1. clean C54-TiSi₂(001), Si atom (in C2H6ClSi; bonded to 2 C and Cl, and to Si of the surface) of reacted SiMe2Cl2 (split into C2H6ClSi (on Si and Ti) and Cl (on Ti)), θ = 0.64 nm⁻²: r²SCAN+rVV10 (remark: the thin slab distorts; the surface is metastable, as it has a lower form; other products may be lower) shortest Si–C bond length 1.86 Å, largest bonded Si–C distance 1.87 Å, bond length d(Si-Cl) 2.19 Å, d(Si–Si) to the surface 2.33 Å, height above the topmost non-hydrogen atom of the adsorbate-free surface 2.4 Å
2. bare Ta(110), Si atom (in C3H9Si; bonded to 3 C, and to 3 Ta of the surface) of reacted SiHMe3 (split into C3H9Si (on Ta) and H (on Ta)), coverage 0.81 per nm²: r²SCAN+rVV10 (remark: other products may be lower) shortest Si–C bond length 1.89 Å, largest bonded Si–C distance 1.93 Å, shortest adsorbate–surface Si–Ta distance 2.75 Å, longest Si–Ta bond length to the surface 2.78 Å, height above the topmost non-hydrogen atom of the adsorbate-free surface 2.3 Å